Calculated properties

rhombohedral Ir7Lu3B2 (space group R-3m); DFT (r2SCAN); shear modulus 82 GPa; modulus of elasticity 220 GPa
orthorhombic Sc3SbTe2(0 1 0) (space group Immm); DFT (r2SCAN); surface energy 0.4 J/m^2
orthorhombic PbCaSr (space group Pnma); hybrid DFT (HSE06); net magnetization 0.0 μB per atom
monoclinic Ga2Se5 (space group C2/c); derived from a calculation of effective masses (r2SCAN on HSE06+D3's structure, without spin-orbit coupling); r2SCAN in-plane m*e,max/m*e,min 5.26; smallest electron effective mass parallel to the layers from r²SCAN 0.35 m₀
orthorhombic Cd5Au4Rb2(1 3 3) (space group Fmmm); DFT (r2SCAN); surface energy 0.4 J/m^2
trigonal InPd3Er2 (space group P-3m1); DFT (r2SCAN); electrical resistivity due to phonon scattering at room temperature along the least resistive direction 27.36 μΩ-cm
SrBi2O6 (space group P-31m); hybrid DFT (HSE06); HSE06 minimum same-k energy spacing from the lowest conduction band to the next near the conduction band minimum (up to 5 eV) 2.43 eV
orthorhombic MgB4 (space group Pnma); phonons at Γ and the response to a field (r2SCAN); total (electronic + ionic) dielectric constant passed to AMSET 22.0; effective polar-optical-phonon (POP) energy 38 meV
hexagonal CuLu3GeSe7 (space group P63); Boltzmann equation in r2SCAN+rVV10; Wigner coherence term as a fraction of the total lattice thermal conductivity at room temperature (r2SCAN, Boltzmann transport) 19.39 %; r2SCAN Boltzmann-transport lattice thermal conductivity anisotropy (highest/lowest direction) at room temperature 1.17; r2SCAN BTE phonon thermal conductivity κph in the direction of poorest heat conduction at room temperature 0.86 W/m-K; average phonon broadening relative to mode frequency at room temperature from the BTE with the r2SCAN functional 2.91 %; Tr(κL)/3 at room temperature from DFT (r2SCAN) and the Boltzmann transport equation 0.91 W/m-K
orthorhombic GaTi2Ge3 (space group Amm2); anisotropic Eliashberg theory in r2SCAN; anisotropic Migdal–Eliashberg critical temperature Tc calculated with r²SCAN 0.0 K
monoclinic Al2Ag2Te3S (space group C2); r2SCAN+rVV10; shear modulus 17 GPa; modulus of elasticity 46 GPa
orthorhombic TaCa5N5 (space group Pbcm); a photodiode's simulation (drift-diffusion, with HSE06's gap and AMSET on r2SCAN's bands); PD bandwidth 3.72 GHz; efficiency-bandwidth product 3.72 GHz; photodiode saturation current density 281.8 A/cm²; quantum efficiency at a wavelength of 355 nm 100 %
ZrGe2O6 (space group P-31m), carriers: electrons; PBEsol, with HSE06's band energies; electron mobility along the highest-mobility axis (full matrix elements) 37 cm² V⁻¹ s⁻¹; ab-plane electron mobility μe for tetragonal, trigonal or hexagonal symmetry 37 cm² V⁻¹ s⁻¹; mobility of electrons along the unique axis c of a uniaxial crystal 32 cm² V⁻¹ s⁻¹; weighted electron mobility μ(m*_DOS/me)^(3/2) 260 cm² V⁻¹ s⁻¹; electron transport relaxation time τe 20 fs; absolute value of the Seebeck coefficient S at n = 10¹⁸ cm⁻³ (n-type, same model) 620 μV/K
Y4Ga2O9 (space group P21/c), (11-1) surface; r2SCAN+rVV10; surface energy 1.4 J/m^2
monoclinic SnCdCu2Se3S (space group Cm); DFT (r2SCAN) (remark: without scattering by electrons); lattice thermal conductivity along the a axis at room temperature from the Boltzmann transport equation with r2SCAN 5.38 W/m-K; r2SCAN lattice thermal conductivity κL in the b direction at room temperature from the phonon Boltzmann equation 4.71 W/m-K; phonon thermal conductivity along the c axis at room temperature from r2SCAN Boltzmann transport calculations 4.86 W/m-K; lattice contribution to the thermal conductivity at room temperature (directional average, single isotope per element, r2SCAN + BTE) 4.89 W/m-K; maximum directional lattice thermal conductivity at room temperature from the Boltzmann transport equation with r2SCAN 5.39 W/m-K
orthorhombic ZnHg2Te3 (space group Imm2), temperature: 300; hybrid DFT (HSE06); lattice thermal conductivity along the c axis at room temperature (BTE, HSE06) 1.36 W/m-K